* amorphous SiO$_{2}$ with a methylated surface, used as a model of SiOCH, having 2.8 Si-CH$_{3}$ and 1.4 OH per square nanometer, reaction O-H* + Hf(NMe2)4 → O-Hf(NMe2)3* + HNMe2 (Hf(NMe2)4 = tetrakis(dimethylamido)hafnium) at a full inhibitor layer of (dimethylamino)trimethylsilane (bound by SiMe3(NMe2) + H* → SiC3H9* + C2H7N; 0.7 per nm²), in-plane cell area 1.45 nm², pressure of the gas 10 Pa: transition-state theory on rev-vdW-DF2//r2SCAN+rVV10 (remark: not checked against measurements; from a constrained structure, not a true saddle; one patch of a glass that a learned potential made; the slab may have a lower form; the top may be a constrained point on the way into the layer; with estimated vibrations) log10(r$_{net}$ / s⁻¹) per site at 150 °C, competing reactions neglected -4.8, log10(r$_{net}$ / s⁻¹) per site at 250 °C, competing reactions neglected -4.9, log10(r$_{net}$ / s⁻¹) per site at 350 °C, competing reactions neglected -5.0